Simulation summary

crystal	case	theory	remark	shift of the top interface's electron barrier from the stoichiometric interface's [eV]
short-circuited W(110)/Hf0.5Zr0.5O2(001)/W(110) capacitor with a polar Pca2_1 film	8-cation-plane ordered alloy film, W (bcc) strained to match, abrupt contacts, down-polarized single-domain state, P vs. cubic fluorite, top contact with 1/6 added O per terminal cation	PBEsol on r²SCAN+rVV10 geometries	not checked against measurements	-0.02
short-circuited Ru(0001)/Hf0.5Zr0.5O2(111)/Ru(0001) capacitor with a polar Pca2_1 film	6 cation planes thick, ordered alloy, hcp Ru strained to fit the film, abrupt single-domain model, polarization counted from cubic fluorite, with 1/2 O removed and 1/2 N added for each outermost cation at its top interface, polarized away from the top interface	PBEsol on r²SCAN+rVV10 geometries	not checked against measurements	-0.12